Simulation summary

SrCaZr2O6 (Imm2) by SevenNet-0+D3(BJ) (machine-learned potential) -> lowest optical phonon at the zone centre (negative if imaginary) -54.65 cm⁻¹